According to HSE06, CdSbO2Cl (C2/m) has a first-shell ⟨d⟩ at the O site of 2.366 Å.